compound  system  functional  remark  result
the reaction Rh(Cp)* + O* → Rh(cyclo[CCHCHCHCH])* + OH* on Rh(100)  -  harmonic transition-state theory on optB88-vdW//rev-vdW-DF2  the same calculation in rev-vdW-DF2 missed its lab check on barriers  log10 of the forward rate constant in s⁻¹ (200 °C, per site at unit coverages) -2.1; log10 of the forward rate constant in s⁻¹ (300 °C, per site at unit coverages) 0.4; log10 of the forward rate constant in s⁻¹ (400 °C, per site at unit coverages) 2.1
a-In–Ga–Zn–O with cation ratio In:Ga:Zn = 2:3:1  In atom (neighbours O at 2.01, 2.05, 2.05 and 2.14 Å; nearest metal Ga at 3.25 Å; 2.36 Å from the defect) at an O vacancy (charge +2; the missing O was bonded to 3 In; nearest metals In at 2.2 Å, In at 2.4 Å, In at 2.7 Å, Ga at 2.8 Å and Zn at 3.3 Å)  HSE06 on r2SCAN geometries  such values missed their lab check, which had only other elements; a learned potential made the glass  quadrupole coupling C_Q of ¹¹⁵In 315 MHz; field-gradient asymmetry η 0.41
perovskite BaTiO3  (111) film clamped to the lattice of SrRuO3, space group R3m, pseudocubic axes a ≤ b ≤ c  r2SCAN+rVV10  this method missed its lab check; the cell is polar, so this may be a frozen ferroelectric's response; r2SCAN+rVV10 missed a lab check of how strain shifts anatase's soft mode  soft-mode share of the ionic permittivity along a 0.75; soft-mode share of the ionic permittivity along b 0.75
aqueous oxidation of the Si-Si bond of Si(NH2)3-SiH3 (a cluster model of silicon-rich nitride) by HO2⁻  3 further explicit waters, etchant at 1 mol/L, multistep oxidation  LC-ωPBE-D3(BJ)/SMD//B3LYP-D4  this method missed its lab check  Gibbs energy barrier at 25 °C (largest rise from the reactants or any minimum reached first) 50.2 kJ/mol; log10 of the Eyring rate per bond in s⁻¹ (25 °C, 1 mol/L of etchant) 4.0